Calculated properties

With HSE, we obtain for the (010) face of ScInZnSe₃ (space group #11) (t_film = 7.7 Å) a conduction band minimum below the vacuum level of 3.20 eV.
With GGA-PBEsol, we obtain for a sheet of SrS2O6 (space group R3) (4 layers) (remark: doubtful) a conduction band minimum below the vacuum level of 2.44 eV.
Calculations on the (010) surface of Sc2S3 (space group Fddd) (5.1 Å film) with DFT-LDA yield a conduction band minimum below the vacuum level of 4.38 eV.
Calculations on the (11-20) face of HgZn₄Se₂Te₃ (space group #160) (t_film = 4.2 Å) with AM05 yield a conduction band minimum below the vacuum level of 2.97 eV.
Calculations on the S_Se defect (6-fold site) in a sheet of Bi₂Se₂Te (substitution level 1/14) with r²SCAN+rVV10 (remark: doubtful) yield a conduction band minimum below the vacuum level of 4.46 eV.
With r²SCAN, we obtain for the (100) face of NaH₃ZnO₃ (space group #106) (t_film = 10.7 Å) a conduction band minimum below the vacuum level of 2.53 eV.
Calculations on the (100) surface of InGa5N6 (space group C2) (14.6 Å film) with TASK yield a conduction band minimum below the vacuum level of 3.61 eV.
Calculations on the (10-10) surface of YAgSe2 (space group P-3m1) (13.9 Å film) with r²SCAN+D3(BJ)-ATM yield a conduction band minimum below the vacuum level of 4.10 eV.
With MS0, we obtain for the (100) face of KNaLaNbO₅ (space group #129) (t_film = 11.5 Å) a conduction band minimum below the vacuum level of 0.91 eV.
Calculations on the (100) face of Rb₂NiBr₅ (space group #107) (t_film = 11.1 Å) with HISS yield a conduction band minimum below the vacuum level of 6.23 eV.
With HSE, we obtain for the (110) face of NiAlS₂ (space group #122) (t_film = 3.7 Å) a conduction band minimum below the vacuum level of 3.32 eV.
Calculations on a sheet of V₂CdBr₆ with DFT-LDA yield a conduction band minimum below the vacuum level of 3.81 eV.